With r2SCAN+rVV10, we obtain for triclinic C32H20CrF10O4P2 [P-1] an EFG V_zz (Cr) of 6.89 ×10²¹ V/m², an EFG asymmetry parameter η at the Cr site of 0.17, an absolute value of eQV_zz/h at the chromium nucleus of 25.0 MHz, a highest ν_NQR(Cr) of 12.6 MHz, an EFG V_zz (P) of -9.10 ×10²¹ V/m² and an EFG asymmetry parameter η at the P site of 0.61. With DFT-r2SCAN, we obtain for Au5As [Amm2] an EFG V_zz (As) of -2.56 ×10²¹ V/m², an EFG asymmetry parameter η at the As site of 0.61, an absolute value of eQV_zz/h at the arsenic nucleus of 19.3 MHz and a highest ν_NQR(As) of 10.2 MHz.